DFT results

vdW-DF2 run on Rb2GeClI2Br [Immm] (remark: doubtful: the cell and its end members may not have kept one structure) finished: ΔE_mix vs. Immm Rb2GeClBr3 and Immm Rb2GeClI3 = -24.94 meV atom⁻¹